First-principles data

crystal & method & remark & sheet density [10¹²/cm²] & φ$_b$,mean [eV] & minimum buckling height of the nitride planes [Å] \\
\hline
TiC-gated GaN with an 8-monolayer nitride barrier (layer sequence 7×Al, 1×Ga) and In in channel monolayer 2 at strain ε = −2.4% & PBE & planes in order from the GaN & 0.000 & 2.63 & 0.62 \\